First-principles data

r²SCAN gives the Zr-Ir compound Zr5Ir2 (C2/c, No. 15) a PDOS(E_F) of zirconium 4d orbitals per eV per atom of Zr of 0.69 and a PDOS(E_F) of iridium 5d orbitals per eV per atom of Ir of 0.21. r²SCAN+rVV10 predicts that the Sr-Pt-Au-Bi compound SrPtAuBi2 (P2_1/m, No. 11) has a PDOS(E_F) of strontium 4d orbitals per eV per atom of Sr of 0.21, a PDOS(E_F) of platinum 5d orbitals per eV per atom of Pt of 0.25, a PDOS(E_F) of gold 5d orbitals per eV per atom of Au of 0.075, a PDOS(E_F) of bismuth 6s orbitals per eV per atom of Bi of 0.037 and a PDOS(E_F) of bismuth 6p orbitals per eV per atom of Bi of 0.40.